DFT results

tetragonal MnAl<sub>2</sub>Te<sub>4</sub> (space group I-42m), applied [001]–[110] shear of +3.38%
functional: HISS
magnetic moment per atom: 0.0 μB per atom

monoclinic Mn<sub>2</sub>GaC (space group C2/m)
functional: DFT (LDA)
magnetic moment per atom: 0.9 μB per atom

Hf2CrMn3 (space group R-3m)
functional: TASK
magnetic moment per atom: 1.7 μB per atom

tetragonal Pt<sub>2</sub>RhCu<sub>3</sub> (space group P4/mmm)
functional: HISS
magnetic moment per atom: 0.3 μB per atom

monoclinic Mg<sub>3</sub>VO<sub>4</sub> (space group P2/c), -3.6% (100) biaxial strain
functional: optB88-vdW
magnetic moment per atom: 0.0 μB per atom

rhombohedral CaCoF<sub>6</sub> (space group R-3m), at the lattice parameters of BaCoF<sub>6</sub>
functional: mBEEF
magnetic moment per atom: 0.6 μB per atom

monoclinic Ni<sub>2</sub>InF<sub>8</sub> (space group C2/m)
functional: DFT-r2SCAN
remark: not the ground state
magnetic moment per atom: 0.5 μB per atom

orthorhombic Zr<sub>2</sub>TiCo<sub>6</sub>Sn<sub>3</sub> (space group Immm)
functional: DFT (LDA)
magnetic moment per atom: 0.4 μB per atom

tetragonal Rh<sub>4</sub>Co (space group I4/m)
functional: DFT-HSE06
magnetic moment per atom: 0.8 μB per atom

cubic Sr<sub>2</sub>ZrFeO<sub>6</sub> (space group Fm-3m)
functional: vdW-DF
magnetic moment per atom: 0.2 μB per atom

tetragonal EuAgSF (space group P4/nmm)
functional: PBEsol+SOC
magnetic moment per atom: 1.7 μB per atom

Al3VO4Cl4 (space group Fmm2)
functional: HSE06+D3(BJ)
magnetic moment per atom: 0.2 μB per atom

tetragonal Pt<sub>4</sub>Ni<sub>6</sub>LiAu (space group I4/mmm)
functional: DFT-r2SCAN
magnetic moment per atom: 0.5 μB per atom

tetragonal SrVNiAs<sub>2</sub> (space group I-4m2)
functional: DFT-HSE06
magnetic moment per atom: 0.2 μB per atom

trigonal VPtS<sub>3</sub>Te (space group P3m1), at the lattice parameters of SnPtS<sub>3</sub>Te
functional: DFT (LDA)
magnetic moment per atom: 0.2 μB per atom

tetragonal Fe<sub>2</sub>B, under 8 GPa
functional: LAK
magnetic moment per atom: 1.6 μB per atom
observed: Fe2B (CuAl2 type, I4/mcm) at ambient pressure: saturation moment per atom 1.27 μB